First-principles data

| Compound | Symmetry | Case | measured | Theory | Remark | Result |
|---|---|---|---|---|---|---|
| chalcopyrite AgGaS2 | I-42d | +0.8% biaxial strain in the (110) plane | unstrained AgGaS2 (I-42d): band gap 2.73 eV | DFT (PBEsol) | - | calculated electronic band gap 0.9 eV |
| LuAlH6 | R-3m | - | - | hybrid DFT (HSE06) | - | V/N 8 Å^3/atom |
| CoAl2Ge2 | C2/m | at the lattice parameters of CoAl2Si2 | - | DFT-LDA | - | near-Fermi-level density of states (DOS, window half-width ≈ 0.2 eV) 0.266 states/eV per atom |
| Zn2GeSn3O6 | Cm | - | - | hybrid DFT (HSE06) | - | calculated direct band gap 2.214 eV |
| Mo7Cu | I4/mmm | - | - | PET-OMat-S (machine-learned potential) | without LO-TO splitting | ω_max(Γ) 240 cm-1 |
| MnFe3Te4 | P-42m | - | - | rev-vdW-DF2+SOC | - | near-Fermi-level density of states (DOS, window half-width ≈ 0.2 eV) 1.196 states/eV per atom; largest local magnetic moment (spin contribution) 2.842 μ_B; largest magnitude of the atomic orbital moment μL 0.187 μ_B |
| InGa2P2Sb | Imm2 | +0.5% biaxial strain in the (010) plane | - | PET-OMAD-S (machine-learned potential) | - | E_strain 0.420 meV/atom; half-trace of the in-plane stress tensor (compression negative) 0.556 GPa |
| Cd3Be2Se5 | Imm2 | - | - | SG4 | - | calculated direct band gap 1.106 eV |
| Ti6N6TeS2 | P-31m | - | - | hybrid DFT (HSE06) | - | bulk modulus B0 172 GPa |
| La3Fe2Sn7 | Cmmm | - | - | DFT (PBEsol) | - | V/N 24 Å^3/atom |
| Y2Pb | P4/nmm | at the lattice parameters of Y2Sb | - | rMS-RPBEl | - | near-Fermi-level density of states (DOS, window half-width ≈ 0.2 eV) 0.586 states/eV per atom |
| AgZn2ScSe4 | Pm | - | - | PET-OMat-S (machine-learned potential) | without LO-TO splitting | ω_max(Γ) 284 cm-1 |
| CO2-III | Cmce | - | - | PBEsol+D3 | - | calculated direct band gap 7.115 eV |
| Y2PdMn3Ga4 | P-4m2 | - | - | HSE12 | - | V/N 19 Å^3/atom |
| Gd2BiO2 | I4/mmm | strained +1.5% in shear between [100] and [001] | - | BEEF-vdW | - | magnetic moment 2.8 μ_B/atom |
| Ag5Au7Sb4O16 | P2 | - | - | DFT (r2SCAN) | - | near-Fermi-level density of states (DOS, window half-width ≈ 0.4 eV) 0.151 states/eV per atom |